CrLaC$_2$ [Amm2], external pressure of 8 GPa by LDA → orbital moment of the most magnetic element -0.003 μB
magnesium acetylide [P4$_2$/mnm], (110)-plane biaxial strain: +0.75% by r2SCAN50 → calculated band gap 6.56 eV
ordered CsAlSe$_{1.5}$S$_{0.5}$ [Pm] by TPSSh → calculated band gap 3.98 eV
Zr$_2$N$_2$Te [P$\bar{3}$m1] by SCAN+rVV10 (remark: doubtful: it includes the strain energy of another functional's geometry) → energy of formation -1.70 eV/atom
NiCoCaGe$_2$ [I$\bar{4}$m2] by HSE06 → calculated band gap 0.00 eV
double perovskite MoZnBa$_2$O$_6$ by PET-OMAD-S (machine-learned potential) → volume 13.2 Å³/atom
TiSn3S7Se [R3m], +2% uniaxial strain along [0001] by evGW@r2SCAN → calculated smallest direct gap 1.770 eV
Ni$_4$HfS$_4$ [I$\bar{4}$2m], (110)-plane biaxial strain: +1% by r²SCAN → lattice constant a 5.324 Å, lattice constant c 10.52 Å, density 6.033 g/cm³, mean distance to the nearest neighbour 2.227 Å, shortest distance from Hf to its first shell of neighbours 2.392 Å, longest distance from Hf to its first shell of neighbours 2.713 Å